When CaZnF4 (space group I41/a, no. 88) is calculated with r2SCAN+rVV10, under hydrostatic pressure, the B (hydrostatic compression) is 80 GPa.
We ran r2SCAN, under hydrostatic pressure on CsLaMgTe2S (space group Cmcm) and found that its B (hydrostatic compression) is 18 GPa.